Simulation summary

quartz (silica) (P3221, trigonal), Si-site Re, charge 0, spin 1/2, about C2 symmetry, nucleus: Si with 4 O at 1.61 to 1.62 Å, 3.11 Å from the atom with the most spin, mean of 2 alike; HSE06 hybrid DFT (remark: the isotropic part lacks core polarization); ²⁹Si A-tensor principal component of least magnitude: -18.9 MHz; intermediate-magnitude principal value of the ²⁹Si hyperfine tensor: -19.2 MHz; ²⁹Si A-tensor eigenvalue of greatest magnitude: -24.4 MHz
silicon, Co in an interstitial position complexed with Zn at a substitutional site, charge -1, spin 1, about C3v symmetry, nucleus: Si with 4 Si at 2.35 to 2.36 Å, 4.6 Å from the atom with the most spin, mean of 3 alike; HSE06 hybrid DFT (remark: the isotropic part lacks core polarization); ²⁹Si A-tensor principal component of least magnitude: -4.04 MHz; intermediate-magnitude principal value of the ²⁹Si hyperfine tensor: -4.22 MHz; ²⁹Si A-tensor eigenvalue of greatest magnitude: -5.72 MHz
zinc-blende Si0.5Ge0.5 (F-43m, cubic), Si-site Ni, an ordered alloy, charge -2, spin 1, about C3v symmetry, nucleus: Si with 4 Ge at 2.40 Å, 7.84 Å from the atom with the most spin, mean of 6 alike; HSE06 hybrid DFT (remark: the isotropic part lacks core polarization); ²⁹Si A-tensor principal component of least magnitude: -3.13 MHz; intermediate-magnitude principal value of the ²⁹Si hyperfine tensor: -3.20 MHz; ²⁹Si A-tensor eigenvalue of greatest magnitude: -4.77 MHz
β-Si3N4 (P63/m), Al on Si's site next to Hf on Si's site, charge 0, spin 1/2, about Cs symmetry, nucleus: Si with 4 N at 1.69 to 1.76 Å, 3.63 Å from the atom with the most spin, mean of 2 alike; HSE06 hybrid DFT (remark: the isotropic part lacks core polarization); ²⁹Si A-tensor principal component of least magnitude: 3.43 MHz; intermediate-magnitude principal value of the ²⁹Si hyperfine tensor: 4.05 MHz; ²⁹Si A-tensor eigenvalue of greatest magnitude: 4.53 MHz